First-principles data

With HSE06, we obtain for RbLiH2Br2Cl2 [C2] (uniaxial strain ε = -2.4% along [010]) a longest Li–X distance (X = first-shell neighbor) of 2.523 angstrom.